Calculated properties

When the cubic Ti$_{3}$AlN (110)/cubic MgTe$_{2}$ (110) interface is calculated with r²SCAN+rVV10 with HSE06 band edges (remark: this method failed a lab check: a barrier's change between two metals on one substrate), the electron barrier is 0.835 eV and the hole barrier is 0.907 eV.